Calculated properties

According to sX-LDA, a sheet of Mo2SeS3 has a calculated band gap of 1.90 eV.

At the WC level, the (111) surface of WIr3 (Pm-3m) (4.5 Å film) shows a calculated band gap of 0.00 eV.

At the HISS level, the HfMoO4 (1 1 0) surface (I41/amd, #141) (7.0 Å thick) shows a calculated band gap of 3.59 eV.

At the HSE06 hybrid DFT level, Lu3In5 (Cmmm, #65) shows a calculated band gap of 0.00 eV.

According to WC, the RhPt3 (1 0 0) surface (I4/mmm, #139) (3.9 Å thick) has a calculated band gap of 0.00 eV.

At the HSE06 hybrid DFT level, Au2Ag7Ga2 (C2/m) shows a calculated band gap of 0.00 eV.

At the HSE06 hybrid DFT level, the Hg2ZnS3 (0 1 0) surface (Cmc21, #36) (10.5 Å thick) shows a calculated band gap of 1.79 eV.

At the r2SCAN meta-GGA level, the NaScGe2O6 pyroxene (0 0 1) surface (5.3 Å thick) shows a calculated band gap of 2.87 eV.

At the HSE06 hybrid DFT level, ScAuSn (P63mc, #186) shows a calculated band gap of 0.00 eV.

At the HISS level, the (010) surface of Pb4SnSe2Te3 (Imm2) (9.5 Å film) shows a calculated band gap of 1.20 eV.

At the HSE06 hybrid DFT level, Cu4C4N4SeS3 (Cm, #8) shows a calculated band gap of 3.32 eV.

At the HISS+SOC level, the Ga5AlP4As2 (0 1 0) surface (Cm, #8) (11.7 Å thick) shows a calculated band gap of 1.96 eV.

According to HISS, the Cs2Cd2SPo2 (0 1 0) surface (C2/m, #12) (7.1 Å thick) has a calculated band gap of 2.33 eV.

According to mBEEF, the AgCu3Al3 (11-20) surface (R3m, #160) (6.9 Å thick) has a calculated band gap of 0.00 eV.

According to HSE06 hybrid DFT, a (100) slab of Ni2AgSn (thickness ≈ 9 Å, indexed as {0001} in the underlying hexagonal cell, Ge substituted for the outermost Sn) has a calculated band gap of 0.00 eV.

According to HSE06 hybrid DFT, the FePtPdNi (11-20) surface (R3m, #160) (4.0 Å thick) has a calculated band gap of 0.00 eV.